Q: What does DFT-PBE give for a neutral Sc vacancy in Sc3Al2GaN6 (space group R3) (24-atom cell)?
A: The total magnetic moment per cell is 3 μ_B and the largest single-site spin moment (m_max) is 0.533 μ_B.